Simulation summary

* copper zinc oxide CuZnO₂ (space group #115), under 4 GPa: PBEsol density of states within about 0.2 eV of the Fermi level 0.862 states/eV per atom, mean Fermi velocity 1.715 10⁵ m/s
* intermetallic Th₂Zn (space group #140): PBEsol (remark: doubtful) density of states within about 0.2 eV of the Fermi level 1.115 states/eV per atom
* SrZrSb2 (space group R-3m): PBEsol density of states within about 0.2 eV of the Fermi level 0.245 states/eV per atom, mean Fermi velocity 6.015 10⁵ m/s
* tin lead germanide SnPbGe₂ (space group #115), +1.5% strain along the [100] axis, no transverse cell relaxation: PBE+D3(BJ) density of states within about 0.2 eV of the Fermi level 0.139 states/eV per atom
* Mo (space group #229), biaxially strained by +1.5% in the (001) plane: PBE density of states within about 0.2 eV of the Fermi level 0.636 states/eV per atom, mean Fermi velocity 7.654 10⁵ m/s, energy relative to the unstrained cell 11.24 meV/atom, mean in-plane stress, positive in tension 7.444 GPa
* MoReSe4 (space group P-6m2): rev-vdW-DF2 density of states within about 0.2 eV of the Fermi level 0.592 states/eV per atom, spin polarisation near the Fermi level 9.97 %, largest spin moment on one atom 0.285 μB
* intermetallic LiPt₆Zn (space group #123): LDA density of states within about 0.2 eV of the Fermi level 0.689 states/eV per atom
* intermetallic Li₂SrGa₂ (space group #139), biaxially strained by +3% in the (001) plane: PBE density of states within about 0.2 eV of the Fermi level 0.319 states/eV per atom, energy relative to the unstrained cell 6.780 meV/atom, mean in-plane stress, positive in tension 1.544 GPa
* manganese nickel hydride MnNiH₄ (space group #65): revPBE density of states within about 0.2 eV of the Fermi level 0.218 states/eV per atom, spin polarisation near the Fermi level -20.72 %, largest spin moment on one atom 2.600 μB
* platinum germanide Pt₃Ge (space group #12), under 6 GPa: PBEsol (remark: doubtful) density of states within about 0.2 eV of the Fermi level 0.228 states/eV per atom
* zirconium silicide ZrSi (space group #225): LDA density of states within about 0.2 eV of the Fermi level 0.243 states/eV per atom, mean Fermi velocity 4.598 10⁵ m/s, energy relative to the Pnma structure 270.4 meV/atom, shear modulus (Hill average) 53.18 GPa, Young's modulus (Hill average) 140.1 GPa, Poisson's ratio (Hill average) 0.317
* intermetallic PtAuSn₈ (space group #21), biaxially strained by +2.4% in the (010) plane: r²SCAN (remark: doubtful) density of states within about 0.2 eV of the Fermi level 0.422 states/eV per atom
* TaWMoP3 (space group Amm2), +2.4% uniaxial strain along [100]: r2SCAN+rVV10+SOC density of states within about 0.2 eV of the Fermi level 0.413 states/eV per atom
* MoWP₂Br₂ (space group #187), under 1.5 GPa: rVV10 density of states within about 0.2 eV of the Fermi level 0.964 states/eV per atom
* barium strontium ruthenium oxide BaSrRu₂O₆ (space group #38), biaxially strained by +2.4% in the (001) plane, cell otherwise fixed: PBE density of states within about 0.2 eV of the Fermi level 0.657 states/eV per atom
* AlGaNAs (space group #25), uniaxially strained by -1% along [001]: SCAN density of states within about 0.2 eV of the Fermi level 0.114 states/eV per atom
* niobium zirconium oxide NbZrO₄ (space group #115): PBEsol density of states within about 0.2 eV of the Fermi level 0.636 states/eV per atom
* titanium molybdenum ruthenium nitride TiMoRu₂N₂ (space group #99): revPBE density of states within about 0.2 eV of the Fermi level 0.771 states/eV per atom
* zirconium titanium silicide ZrTiSi₂ (space group #47), under 16 GPa: r2SCAN+rVV10 density of states within about 0.2 eV of the Fermi level 0.426 states/eV per atom, mean Fermi velocity 5.838 10⁵ m/s
* VO2 (space group P42/mnm), on the lattice of NbO2: revTPSS density of states within about 0.2 eV of the Fermi level 0.523 states/eV per atom, spin polarisation near the Fermi level 99.98 %, largest spin moment on one atom 1.141 μB
* WSeTe, sheet: PBE density of states within about 0.2 eV of the Fermi level 0.267 states/eV per atom
* intermetallic FePt₂Ni₄ (space group #166): PBEsol density of states within about 0.2 eV of the Fermi level 1.415 states/eV per atom, spin polarisation near the Fermi level -72.15 %, largest spin moment on one atom 2.863 μB
* tungsten molybdenum silicide WMoSi₄ (space group #12), +3% strain along the [001] axis, no transverse cell relaxation: LDA density of states within about 0.2 eV of the Fermi level 0.098 states/eV per atom
* GeSb2Se2Te2 (space group R-3m), +3% biaxial strain in the (0001) plane: r2SCAN+rVV10 density of states within about 0.2 eV of the Fermi level 0.194 states/eV per atom
* Ti₂HfCN₂ (space group #156), same cell size and shape as HfZr₂CN₂: PW91 density of states within about 0.2 eV of the Fermi level 0.445 states/eV per atom
* ReMoS₂Se₂, two-dimensional (2D) nanosheet, biaxial strain ε_∥ = -1.6%: PBEsol density of states within about 0.2 eV of the Fermi level 0.469 states/eV per atom
* Zn₂SSe (space group #166): PBE density of states within about 0.2 eV of the Fermi level 0.209 states/eV per atom, mean Fermi velocity 3.984 10⁵ m/s
* intermetallic Ca₂Pb₃Sn₃ (space group #115), biaxially strained by +1.5% in the (001) plane, cell otherwise fixed: PBEsol (remark: doubtful) density of states within about 0.2 eV of the Fermi level 0.446 states/eV per atom
* potassium nickel selenide KNi₂Se₂ (space group #139): WC density of states within about 0.2 eV of the Fermi level 1.081 states/eV per atom
* nickeline (NiAs) (space group P63/mmc), +2.25% uniaxial strain along [11-20], other dimensions held: PBE density of states within about 0.2 eV of the Fermi level 0.633 states/eV per atom, energy relative to the unstrained cell 4.167 meV/atom, uniaxial stress, positive in tension 4.034 GPa
* tungsten cobalt silicide WCoSi₄ (space group #123): r²SCAN density of states within about 0.2 eV of the Fermi level 0.254 states/eV per atom
* NbW2 (space group I4/mmm), -0.8% biaxial strain in the (001) plane: PBEsol density of states within about 0.2 eV of the Fermi level 0.413 states/eV per atom